First-principles data

Q: What does DFT-r2SCAN give for Mn3Co (P63/mmc)?
A: The formation energy per atom is 0.39 eV/atom.

Task: estimate the DFT-PBEsol result for NiTi2W3 (C2).
Answer: formation energy per atom 0.14 eV/atom

Task: estimate the rVV10 result for Ge2H7N3O2 (P-1).
Answer: formation energy per atom -0.10 eV/atom

Q: What does TM give for TiWCu2Rh2 (Imm2) (remark: doubtful: it includes the strain energy of another functional's geometry)?
A: The formation energy per atom is 0.00 eV/atom.

Task: estimate the DFT-r2SCAN result for CdLa5S8 (I-4).
Answer: formation energy per atom -2.24 eV/atom

Q: What does r2SCAN+D3(BJ) give for BrCl3Sn (Pmn21)?
A: The formation energy per atom is -1.11 eV/atom.

Task: estimate the BLYP result for AlGaNi2Sr (I-4m2) (remark: doubtful: it includes the strain energy of another functional's geometry).
Answer: formation energy per atom -0.41 eV/atom

Task: estimate the DFT-HSE06 result for PbZn3SSe3 (P3m1).
Answer: formation energy per atom -0.70 eV/atom

Q: What does AM05 give for Cu7O12Sr (Im-3) (remark: doubtful: it includes the strain energy of another functional's geometry)?
A: The formation energy per atom is -0.65 eV/atom.

Task: estimate the DFT-HSE06 result for TiZnCd2In3 (C2/m).
Answer: formation energy per atom -0.05 eV/atom

Q: What does DFT (LDA) give for Ge4MnNi (P4/mmm) (remark: doubtful: it includes the strain energy of another functional's geometry)?
A: The formation energy per atom is 0.02 eV/atom.

Q: What does DFT-HSE06 give for HfS2Se2V (P-3m1) (remark: doubtful: it includes the strain energy of another functional's geometry)?
A: The formation energy per atom is -1.28 eV/atom.

Task: estimate the DFT-PBEsol result for MnCu4S5 (I-4).
Answer: formation energy per atom -0.34 eV/atom

Q: What does DFT-HSE06 give for AuFe2Zr3 (P4/mmm)?
A: The formation energy per atom is 0.02 eV/atom.

Q: What does DFT-r2SCAN give for C4Nb2SiTi (P3m1)?
A: The formation energy per atom is -0.14 eV/atom.

Task: estimate the DFT-HSE06 result for Ba2Pd4Sn3Bi (P-4m2).
Answer: formation energy per atom -0.82 eV/atom

Task: estimate the MACE-MPA-0 (machine-learned potential) result for Co2Mg3Sc2 (C2/m).
Answer: formation energy per atom -0.12 eV/atom

Q: What does PET-OMat-S (machine-learned potential) give for Ni7Ti (P-6m2)?
A: The formation energy per atom is -0.19 eV/atom.

Task: estimate the DFT (LDA) result for CaAs4 (P21/c) (remark: doubtful: it includes the strain energy of another functional's geometry).
Answer: formation energy per atom -0.36 eV/atom

Q: What does PET-MAD-S 1.6 (machine-learned potential) give for Hf2NTi (Cmmm)?
A: The formation energy per atom is -0.88 eV/atom.

Q: What does DFT-HSE06 give for CsH5KN (Cm)?
A: The formation energy per atom is -0.25 eV/atom.

Task: estimate the DFT-PBEsol result for AgPdV2 (P4/mmm).
Answer: formation energy per atom 0.11 eV/atom

Task: estimate the r2SCAN-L result for SrZrTi2O7 (C2).
Answer: formation energy per atom -3.35 eV/atom

Q: What does RPA@PBEsol give for AlMnRh2 (P4/mmm) (remark: doubtful: it includes the strain energy of another functional's geometry)?
A: The formation energy per atom is -0.74 eV/atom.